DFT results

Ir1 La1 P1(1 1 0) in No. 109, 5.8 Å film / GGA-PBEsol / density of states within about 0.2 eV of the Fermi level: 0.481 states/eV per atom